First-principles data

| Formula | Space group | System | Functional | Remark | Result |
|---|---|---|---|---|---|
| a free-standing (101) film of 8 cation layers cut from polar orthorhombic (Pca21) ZrO2 | - | polar axis c, at +1.5% biaxial strain, with 1 × (OH⁻ added on the positive face and H⁺ added on the negative face) per 38 Å² cell | HSE06 on r2SCAN+rVV10 geometries | not checked against measurements | E_surf (mean of both faces, relative to the equally strained crystal and free H2O at 0 K) 1.1 J m-2; energy relative to the bulk monoclinic (P21/c) phase without strain and free H2O at 0 K 415.6 meV per cation; E_bulk(parent crystal, same strain) − E_bulk(monoclinic P21/c, unstrained) 81.5 meV per cation; E(products) − E(reactants) per pair of charges put on the faces when the bare slab takes up H2O -2.793 eV |
| AlH2(iPr-amd) adsorbed on Co(0001) | - | iPr-amd: N,N'-diisopropylacetamidinate | RPBE//rev-vdW-DF2 | the same calculation in rev-vdW-DF2 missed its lab check | adsorbate binding energy (negative = attractive) -0.09 eV; formation energy w.r.t. Al(s) + CH4(g) + NH3(g) + H2(g) 7.85 eV |
| α-aluminum(III) oxide | - | Vac_O, charge -1, spin 1/2, about C1 symmetry, nucleus: Al with 3 O at 1.92 to 2.03 Å, 2.68 Å from the atom with the most spin | DD-PBE0 on HSE06 geometries | this charge is never the stable one; the isotropic part lacks core polarization | isotropic hyperfine parameter a for ²⁷Al -8.41 MHz; ²⁷Al anisotropic hyperfine constant b (A∥ = a + 2b) 26.2 MHz |
| β-Ga2O3 | C2/m | Ag on Ga's site, on the Ga site with 6 O neighbours at a mean 2.00 Å, net spin 0 μB at charge +2 and 1 μB at charge +1 | HSE06 | such energies were too low in their lab check | vertical emission energy for radiative electron capture at charge state +2 2.87 eV |
| fluorosilicate glass (SiOF) with 7 atomic percent fluorine (model composition Si36F8O68) | - | reaction Si-F + H2 → Si-H + HF of one molecule with one Si-F bond, at one 1.59 Å bond picked for a low transition state, with the attacked Si bonded to F at 1.59, O at 1.60, O at 1.60 and O at 1.62 Å, and the leaving F to 1 Si, with the molecule beside it, before it reacts | r2SCAN+rVV10 | the glass is a bond-switching model | net charge on the attacked Si by Bader partitioning 3.28 e; partial charge (Bader) on the leaving F -0.85 e; Bader charge of the molecule-derived attacking H 0.01 e; Bader charge on the transferred H atom -0.01 e |
| isolated slab with 8 metal-atom layers built from bulk P21/c Hf0.5Zr0.5O2 in the (001) orientation | - | Hf/Zr in alternate layers, double-sided adsorption, 2 H2O per side, cell area 27 Å² | PBEsol on r2SCAN+rVV10 geometries | not checked against measurements | energy with respect to the bulk monoclinic (P21/c) phase and isolated H2O at 0 K -29.1 meV per cation; bulk energy difference ΔE, parent phase minus monoclinic (P21/c) phase 0.1 meV per cation |
| p(2×2) asymmetric-dimer model of clean Si(100) | - | one impact of a neutral 25 eV Cl atom, incident perpendicular to a 0 K slab, targeted 0.1 Å from the uppermost Si atom, undeflected path passing 0.10 Å from a top Si atom and 1.82 Å from one 1.4 Å below the top, at the instant of peak force on the projectile | RPBE on r2SCAN geometries | not checked against measurements; one trajectory, not a mean | PE vs. resting slab + distant projectile 10.11 eV |
| Si3Ge (P-4m2) with Ga on 2.08% of the Si sites (7.5×10²⁰ cm⁻³) | - | ordered alloy, periodic array of neutral dopants, site beside 2 Si and 2 Ge, at the undoped r2SCAN lattice, site symmetry mm2, no spin-orbit coupling | r2SCAN | the same calculation in HSE06 missed its lab check; another form is close in energy, and other methods may prefer it | calculated doping-induced change in the separation of the host-like conduction and valence band edges -0.051 eV |
| magnesium monoxide | Fm-3m, no. 225 | Nb_Mg, 1×10^20 uncharged defects per cm³, each with 3 unpaired electrons | PBEsol (partly with r2SCAN force constants) + T-matrix and Boltzmann transport | the same calculation in r2SCAN missed its lab check; leaves out scattering by the defect's spin or reorientation | κ_ph at T = 200 K 57.7 W m-1 K-1; κ_ph at T = 400 K 30.8 W m-1 K-1; κ_ph at T = 600 K 20.5 W m-1 K-1 |
| reactant complex for HfI4 + Si(OH)(NH2)3 → Hf(OSi(NH2)3)I3 + HI in the gas phase | - | singlet; second reactant: a molecular model of a silanol on nitride; surface modeled: silicon nitride | r2SCAN-D4//ωB97X-D3(BJ) | not checked against measurements | H − H(separated reactants) at 298 K -120.6 kJ/mol |
| wurtzite gallium mononitride | - | Ga_N, charge -1, spin 1/2, about Cs symmetry, nucleus: Ga with 4 N at 1.92 to 1.96 Å, 4.99 Å from the atom with the most spin, mean of 2 alike | HSE06 | the isotropic part lacks core polarization | A_iso(⁶⁹Ga) 35.5 MHz; dipolar hyperfine coupling T(⁶⁹Ga) (A∥ = A_iso + 2T) 2.82 MHz |
| gas-phase reaction Sn(dmap)2 → Sn(dmap) + dmap | - | dmap: 1-dimethylamino-2-propoxo | a collision-limit estimate on r2SCAN-D4//PBE0-D3(BJ) | not checked against measurements | upper limit of log10 k∞ (k∞ in s⁻¹) at 200 °C -17.6; upper limit of log10 k∞ (k∞ in s⁻¹) at 300 °C -10.7; upper limit of log10 k∞ (k∞ in s⁻¹) at 400 °C -5.9 |
| amorphous In-Zn oxide (In:Zn = 1:2) | - | In atom (bonded to 5 O; to 6 O without the defect; 3.33 Å from the defect) at interstitial H (charge -1; as H on metal; nearest metals Zn at 1.6 Å, Zn at 1.8 Å, Zn at 2.3 Å, Zn at 3.1 Å and In at 3.3 Å) | r2SCAN | such values missed their lab check, which had only other elements; a learned potential made the glass; usually not the lowest form at this charge; includes a lasting rearrangement of the glass | nuclear quadrupole interaction constant C_Q(¹¹⁵In) 88 MHz; quadrupolar asymmetry parameter η_Q 0.65 |
| alpha-quartz silicon(IV) oxide | P3221, no. 154 | nearest-neighbor H_i–N_O pair, charge -1, spin 1/2, about C1 symmetry, nucleus: Si with 4 O at 1.59 to 1.62 Å, 3.85 Å from the atom with the most spin | PBEsol on HSE06 geometries | this charge is never the stable one; the isotropic part lacks core polarization | isotropic hyperfine constant a(²⁹Si) -62.9 MHz; anisotropic HF interaction constant b for ²⁹Si (defined by A∥ = a + 2b) -1.86 MHz |
| Mo5Si3 | I4/mcm | (110) surface, outer planes as cut: Mo2/Si/Mo2/Mo2Si2 at depths of 0.0/0.1/1.0/2.4 Å, axes: 9.7 × 9.7 × 4.9 Å | rev-vdW-DF2 | not checked against measurements | E_surf (at mid-range chemical potentials) 3.0 J m-2; E_surf (Si-poor limit) 3.0 J m-2; E_surf (Si-rich limit) 3.1 J m-2 |
| amorphous In-Zn oxide (In:Zn = 5:1) | - | O atom (bonded to 3 In and 1 Zn at 2.08 to 2.27 Å), defect-free, quenched sample 2 | r2SCAN | such values missed their lab check; a learned potential made the glass | ¹⁷O quadrupolar coupling constant C_Q -2.04 MHz; quadrupolar asymmetry parameter η_Q 0.47 |
| gaseous FeCl(CO)3 | - | name: tricarbonylchloroiron | ωB97X-D3(BJ) | a ground state's spin is unsure | net atomic charge of iron in the Hirshfeld scheme 0.10 e; net atomic charge of chlorine in the Hirshfeld scheme -0.28 e; lowest sum of C and O Hirshfeld charges within one carbonyl ligand 0.00 e; most positive Hirshfeld charge on a single CO ligand 0.09 e; Hirshfeld spin population on the Fe atom 1.12; Hirshfeld spin population on the Cl atom -0.01 |
| first intermediate in the aqueous cleavage of the Si-Si bond of SiH(GeH3)(SiH3)-SiH3 (a cluster model of SiGe) by F⁻ | - | 3 further explicit waters, etchant at 1 mol/L, associative path; at this point: adduct | ωB97M-V/SMD//B3LYP-D4 | - | Wiberg bond index (WBI) for the Si-Si bond to the departing group 0.98; net atomic charge of the silicon centre from intrinsic atomic orbitals 0.38 e; charge of the departing Si atom in the intrinsic atomic orbital basis 0.36 e; Wiberg bond order of the new Si–F bond 0.27 |
| formation of the NCl⁺/Br⁻ ion pair in electron collisions with free NClBr molecules | - | - | r2SCAN-D4//ωB97X-D3(BJ) | not checked against measurements | thermodynamic energy threshold E_thr at 0 K 9.22 eV |
| gas-phase reaction WO2(OiPr)2 → WO2H(OiPr) + Me2CO | - | - | r2SCAN-D4//PBE0-D3(BJ) | not checked against measurements; the saddle lies below the separated products | enthalpy of activation at 298 K (one step) 173.8 kJ/mol |
| HfO2 in the tetragonal P42/nmc structure with Ba replacing 3.12% of the cations, charge-balanced by vacancies on 1.56% of the O sites | - | zero stress, one Hf31BaO63 special quasirandom structure (SQS) | r2SCAN | not checked against measurements; the tetragonal cell is distorted, and is tetragonal only on average | average high-frequency dielectric constant ε_∞ 4.72 |
| β-Si3N4(0001) with a NH2 coverage of 6.0 nm⁻² and a NH coverage of 6.0 nm⁻² | - | etch step (*N)2(*NH)Si(NH2) + HBr(g) → (*N)2(*NH)SiBr + NH3(g) (HBr replacing NH2), cell area 1.50 nm² | r2SCAN+rVV10 | the saddle covers only a later part of the step | ΔZPE‡ (relative to the start of the reaction path) -0.01 eV; ΔZPE of the transition state relative to the separated reactants 0.16 eV |
| the gas-phase dissociation SiF2(NEtMe)⁺ → SiF(NEtMe) + F⁺ | - | - | ωB97M-V//ωB97X-D3(BJ) | not checked against measurements | 0 K dissociation energy 14.83 eV |
| a Ge dangling bond (backed by three Ge) near the interface of SiO2 on Ge(001) | - | 0.7 Å into the Ge from interface 1, total charge 0, reaction: Ge• + HF → Ge-F + H | r2SCAN + harmonic transition-state theory | one path at one site in one model; the released atom ends up bonded, not free; an end point may not be fully relaxed; only H's modes are counted; no tunnelling; not checked against measurements | forward H/D kinetic isotope effect at 125 °C 5.3; forward H/D kinetic isotope effect at 400 °C 2.7; KIE (k_H/k_D) of the reverse reaction at 125 °C 2.5; KIE (k_H/k_D) of the reverse reaction at 400 °C 1.8 |